Simulation summary

r2SCAN+rVV10 predicts that the (1 0 2) face of Ag2CdSnSe4 (silver cadmium tin selenide) in I-42m (Ag2CdSnSe4 termination above Ag2CdSnSe4, from the bulk band edges) has an electron affinity (EA) of 5.46 eV.
r2SCAN gives the tetragonal double perovskite Sr2CdWO6(0 0 1) surface (CdWO4 termination above O, from the bulk band edges) an electron affinity (EA) of 2.38 eV.
HSE06 gives the (20-1) surface of Sr2RhF8 in C2/m (ending in F over F and Sr, from the bulk band edges) an electron affinity (EA) of 7.35 eV.
HSE06 predicts that the LaCO(0 0 1) surface in C2/m (O termination above La, from the bulk band edges) has an electron affinity (EA) of 1.63 eV.
r2SCAN gives the (1 0 0) face of Zr6O11 (zirconium oxide) in Pmm2 (Zr3O5 termination above Zr3O6, from the bulk band edges) an electron affinity (EA) of 2.57 eV.
r2SCAN predicts that the BaGa(BO3)F2(10-12) surface in P63/m (F (out of OF) termination above O (out of OF) and F, from the bulk band edges) has an electron affinity (EA) of 2.07 eV.
r2SCAN predicts that the (10-10) face of BaZn2F6 (barium zinc fluoride) in P-31m (a half-occupied layer of BaF2 termination above Zn, from the bulk band edges) has an electron affinity (EA) of 2.27 eV.
HSE06 predicts that the (101) surface of La2AgBiS5 in Pnma (ending in 2 S over S, from the bulk band edges) has an electron affinity (EA) of 4.34 eV.